DFT results

## strontium lutetium iron oxide (Sr<sub>2</sub>LuFeO<sub>6</sub>) in Fm-3m
MACE-MPA-0+D3(BJ) (machine-learned potential) results
polycrystalline P-wave velocity: 5.829 km/s
shear sound speed (polycrystalline): 3.249 km/s
Debye temperature Θ<sub>D</sub> from the average sound velocity: 458.3 K

## tantalum vanadium platinum antimonide (Ta<sub>5</sub>VPtSb) in Pmm2
r2SCAN results
polycrystalline P-wave velocity: 4.619 km/s
shear sound speed (polycrystalline): 2.401 km/s
Debye temperature Θ<sub>D</sub> from the average sound velocity: 308.9 K

## strontium magnesium oxide (Sr<sub>3</sub>MgO) in Pm-3m
PET-OMat-S (machine-learned potential) results
polycrystalline P-wave velocity: 3.947 km/s
shear sound speed (polycrystalline): 2.092 km/s
Debye temperature Θ<sub>D</sub> from the average sound velocity: 223.5 K

## chromium indium fluoride (CrInF<sub>6</sub>) in R-3
PBEsol results
polycrystalline P-wave velocity: 3.910 km/s
shear sound speed (polycrystalline): 2.564 km/s
Debye temperature Θ<sub>D</sub> from the average sound velocity: 354.7 K

## awaruite (Ni<sub>3</sub>Fe)
SevenNet-l3i5 (machine-learned potential) results
polycrystalline P-wave velocity: 5.977 km/s
shear sound speed (polycrystalline): 3.138 km/s
Debye temperature Θ<sub>D</sub> from the average sound velocity: 468.8 K
expt.: Ni3Fe (phase not stated): Debye temperature = 400 K (calorimetric, approximate value, specific heat)

## intermetallic MnFe<sub>3</sub>PdPt<sub>5</sub> in Pmm2
PBEsol results
remark: not the ground state
polycrystalline P-wave velocity: 4.640 km/s
shear sound speed (polycrystalline): 2.410 km/s
Debye temperature Θ<sub>D</sub> from the average sound velocity: 333.9 K

## gallium indium aluminum nitride (GaIn<sub>3</sub>AlN<sub>5</sub>) in Imm2
r2SCAN results
polycrystalline P-wave velocity: 6.446 km/s
shear sound speed (polycrystalline): 3.424 km/s
Debye temperature Θ<sub>D</sub> from the average sound velocity: 477.8 K

## intermetallic NpGa<sub>2</sub> in Fd-3m
r2SCAN results
remark: doubtful
polycrystalline P-wave velocity: 3.700 km/s
shear sound speed (polycrystalline): 2.117 km/s
Debye temperature Θ<sub>D</sub> from the average sound velocity: 258.2 K